formula  symmetry  theory  result
ZrSi2  Cmmm  r2SCAN  unscreened Drude plasma energy 3.73 eV; lowest bare plasma energy over all polarisations 2.73 eV; lowest plasmon energy 18.26 eV; opaque-surface solar absorptance α_sol 44 %; light transmittance τ_v of a 10 nm layer 20 %; spectral width of the indefinite-permittivity range 0.00 eV
tetragonal WRu3  I4/mmm  r2SCAN  unscreened Drude plasma energy 6.71 eV; lowest bare plasma energy over all polarisations 6.52 eV; lowest plasmon energy 10.27 eV; quasi-static Q_LSPR (−ε_1/ε_2) at 633 nm 0.29; opaque-surface solar absorptance α_sol 28 %; light transmittance τ_v of a 10 nm layer 10 %
monoclinic Na2ZnSn3  Cm  r2SCAN  unscreened Drude plasma energy 2.48 eV; lowest bare plasma energy over all polarisations 1.85 eV; lowest plasmon energy 11.89 eV; opaque-surface solar absorptance α_sol 46 %; light transmittance τ_v of a 10 nm layer 17 %; spectral width of the indefinite-permittivity range 0.00 eV
MnPd5Ag2  I4/mmm  r2SCAN  unscreened Drude plasma energy 5.51 eV; lowest bare plasma energy over all polarisations 5.14 eV; quasi-static Q_LSPR (−ε_1/ε_2) at 633 nm 0.43; opaque-surface solar absorptance α_sol 35 %; light transmittance τ_v of a 10 nm layer 24 %; spectral width of the indefinite-permittivity range 0.00 eV
Sc2Si  P-62m  r2SCAN  unscreened Drude plasma energy 1.95 eV; lowest bare plasma energy over all polarisations 1.36 eV; lowest plasmon energy 15.22 eV; opaque-surface solar absorptance α_sol 53 %; light transmittance τ_v of a 10 nm layer 25 %; spectral width of the indefinite-permittivity range 0.00 eV
orthorhombic CaPtCuAl5  Imm2  r2SCAN  unscreened Drude plasma energy 5.15 eV; lowest bare plasma energy over all polarisations 4.70 eV; lowest plasmon energy 15.07 eV; opaque-surface solar absorptance α_sol 38 %; light transmittance τ_v of a 10 nm layer 16 %; spectral width of the indefinite-permittivity range 0.00 eV
orthorhombic NiCuZn2  Cmmm  r2SCAN  unscreened Drude plasma energy 7.26 eV; lowest bare plasma energy over all polarisations 5.73 eV; lowest plasmon energy 12.60 eV; quasi-static Q_LSPR (−ε_1/ε_2) at 633 nm 0.51; opaque-surface solar absorptance α_sol 31 %; light transmittance τ_v of a 10 nm layer 31 %
Ba2Mg3Cd  P63/mmc  r2SCAN  unscreened Drude plasma energy 2.90 eV; lowest bare plasma energy over all polarisations 2.34 eV; lowest plasmon energy 8.57 eV; quasi-static Q_LSPR (−ε_1/ε_2) at 633 nm 0.82; opaque-surface solar absorptance α_sol 36 %; light transmittance τ_v of a 10 nm layer 34 %
Ca2Mg3Pt2  C2/m  r2SCAN  unscreened Drude plasma energy 4.61 eV; lowest bare plasma energy over all polarisations 4.14 eV; lowest plasmon energy 9.11 eV; quasi-static Q_LSPR (−ε_1/ε_2) at 633 nm 1.3; opaque-surface solar absorptance α_sol 32 %; light transmittance τ_v of a 10 nm layer 44 %
orthorhombic La2NiGe  Pnma  r2SCAN  unscreened Drude plasma energy 1.64 eV; lowest bare plasma energy over all polarisations 1.46 eV; lowest plasmon energy 12.96 eV; opaque-surface solar absorptance α_sol 47 %; light transmittance τ_v of a 10 nm layer 27 %; spectral width of the indefinite-permittivity range 0.00 eV
TiV8  I4/mmm  r2SCAN  unscreened Drude plasma energy 4.13 eV; lowest plasmon energy 9.41 eV; opaque-surface solar absorptance α_sol 35 %; light transmittance τ_v of a 10 nm layer 16 %; average interband ε₂ between 800 and 2500 nm 49
tetragonal CoGe4  I4/mmm  r2SCAN  unscreened Drude plasma energy 5.17 eV; lowest bare plasma energy over all polarisations 4.35 eV; lowest plasmon energy 18.11 eV; opaque-surface solar absorptance α_sol 38 %; light transmittance τ_v of a 10 nm layer 18 %; spectral width of the indefinite-permittivity range 0.00 eV
tetragonal VFe9Al2  P4/mmm  r2SCAN  unscreened Drude plasma energy 3.20 eV; lowest bare plasma energy over all polarisations 2.71 eV; lowest plasmon energy 19.17 eV; quasi-static Q_LSPR (−ε_1/ε_2) at 633 nm 0.21; opaque-surface solar absorptance α_sol 37 %; light transmittance τ_v of a 10 nm layer 18 %
tetragonal Pd7AuGa2  I4/mmm  r2SCAN  unscreened Drude plasma energy 5.24 eV; lowest bare plasma energy over all polarisations 4.48 eV; quasi-static Q_LSPR (−ε_1/ε_2) at 633 nm 0.30; opaque-surface solar absorptance α_sol 38 %; light transmittance τ_v of a 10 nm layer 28 %; spectral width of the indefinite-permittivity range 0.00 eV
orthorhombic TaAg2Au8  Immm  r2SCAN  unscreened Drude plasma energy 3.66 eV; lowest bare plasma energy over all polarisations 3.28 eV; quasi-static Q_LSPR (−ε_1/ε_2) at 633 nm 0.08; opaque-surface solar absorptance α_sol 38 %; light transmittance τ_v of a 10 nm layer 18 %; spectral width of the indefinite-permittivity range 0.00 eV
orthorhombic La3Pd5Si  Imma  r2SCAN  unscreened Drude plasma energy 2.29 eV; lowest bare plasma energy over all polarisations 2.05 eV; lowest plasmon energy 10.78 eV; opaque-surface solar absorptance α_sol 46 %; light transmittance τ_v of a 10 nm layer 27 %; spectral width of the indefinite-permittivity range 0.00 eV